## tetragonal TmMn2Si2C (P4/mmm)
r²SCAN results
remark: not an altermagnet
current spin polarization P (maximized over direction): 0.00 %
maximal altermagnetic spin-splitting energy: 0.00 eV
mean altermagnetic band splitting: 0.000 eV

## Li$_3$Mn$_2$N$_6$YZr$_2$ (P3m1, #156)
r²SCAN results
remark: not an altermagnet
current spin polarization P (maximized over direction): 0.00 %
maximal altermagnetic spin-splitting energy: 0.00 eV
mean altermagnetic band splitting: 0.000 eV

## CuHgO$_2$ (P2$_1$/c, #14)
r²SCAN results
current spin polarization P (maximized over direction): 0.00 %
maximal altermagnetic spin-splitting energy: 0.00 eV
mean altermagnetic band splitting: 0.000 eV
energy gain of the most stable altermagnetic configuration over the lowest non-altermagnetic one: -5.3 meV per magnetic atom

## NiAs2O6 (P42/mnm)
r²SCAN+U results
remark: not an altermagnet
current spin polarization P (maximized over direction): 0.00 %
maximal altermagnetic spin-splitting energy: 0.00 eV
mean altermagnetic band splitting: 0.000 eV

## MoNiO$_4$ (I4$_1$md, #109)
r²SCAN+U results
remark: not an altermagnet
current spin polarization P (maximized over direction): 0.00 %
maximal altermagnetic spin-splitting energy: 0.00 eV
mean altermagnetic band splitting: 0.000 eV

## Mg$_2$O$_8$V$_3$ (P6$_3$mc, #186)
r²SCAN+U results
remark: not an altermagnet, but too close in energy to one to be ranked
current spin polarization P (maximized over direction): 0.00 %
maximal altermagnetic spin-splitting energy: 0.00 eV
mean altermagnetic band splitting: 0.000 eV

## MnO$_2$Rb (I$\bar{4}$2d, #122)
r²SCAN+U results
current spin polarization P (maximized over direction): 0.00 %
maximal altermagnetic spin-splitting energy: 0.00 eV
mean altermagnetic band splitting: 0.000 eV
energy gain of the most stable altermagnetic configuration over the lowest non-altermagnetic one: -104.3 meV per magnetic atom

## BaNi$_2$O$_2$ (I4$_1$/amd, #141)
r²SCAN results
remark: not an altermagnet
current spin polarization P (maximized over direction): 0.00 %
maximal altermagnetic spin-splitting energy: 0.00 eV
mean altermagnetic band splitting: 0.000 eV

## FeNi$_2$Y$_2$ (Cmce, #64)
r²SCAN results
remark: not an altermagnet
current spin polarization P (maximized over direction): 0.00 %
maximal altermagnetic spin-splitting energy: 0.00 eV
mean altermagnetic band splitting: 0.000 eV

## DyV8O12 (C2/c)
r²SCAN+U results
current spin polarization P (maximized over direction): 0.00 %
maximal altermagnetic spin-splitting energy: 0.00 eV
mean altermagnetic band splitting: 0.000 eV
energy gain of the most stable altermagnetic configuration over the lowest non-altermagnetic one: -1.7 meV per magnetic atom

## MgO$_6$Ti$_3$ (R$\bar{3}$, #148)
r²SCAN+U results
remark: not an altermagnet
current spin polarization P (maximized over direction): 0.00 %
maximal altermagnetic spin-splitting energy: 0.00 eV
mean altermagnetic band splitting: 0.000 eV

## MnPd$_6$Zr (P4/mmm, #123)
r²SCAN results
remark: not an altermagnet
current spin polarization P (maximized over direction): 0.00 %
maximal altermagnetic spin-splitting energy: 0.00 eV
mean altermagnetic band splitting: 0.000 eV

## Al$_2$Br$_8$Fe (C2/m, #12)
r²SCAN+U+rVV10 results
current spin polarization P (maximized over direction): 0.00 %
maximal altermagnetic spin-splitting energy: 0.00 eV
mean altermagnetic band splitting: 0.000 eV

## TbFe2SiC (Cmcm)
r²SCAN results
current spin polarization P (maximized over direction): 0.00 %
maximal altermagnetic spin-splitting energy: 0.00 eV
mean altermagnetic band splitting: 0.000 eV
energy gain of the most stable altermagnetic configuration over the lowest non-altermagnetic one: -121.7 meV per magnetic atom

## NiAs-type CoSb
r²SCAN results
remark: not an altermagnet
current spin polarization P (maximized over direction): 0.00 %
maximal altermagnetic spin-splitting energy: 0.00 eV
mean altermagnetic band splitting: 0.000 eV

## Cu$_2$O$_4$Si (P4$_2$/nnm, #134)
r²SCAN+U+rVV10 results
remark: not an altermagnet
current spin polarization P (maximized over direction): 0.00 %
maximal altermagnetic spin-splitting energy: 0.00 eV
mean altermagnetic band splitting: 0.000 eV